crystal & space group & system & method & density of states within about 0.2 eV of the Fermi level [states/eV per atom] & spin polarisation near the Fermi level [%] & largest spin moment on one atom [μB] & energy relative to the unstrained cell [meV/atom] & mean in-plane stress, positive in tension [GPa] \\
\hline
S₃SeVW & P3m1, No. 156 & +0.5% equibiaxial strain in (0001) & rVV10 & 0.335 & -64.42 & 0.777 & 0.691 & 1.126 \\